First-principles data

According to r2SCAN, Pd2ZnSi2 (C2/m) has a density of states at the Fermi energy of 0.29 per eV per atom.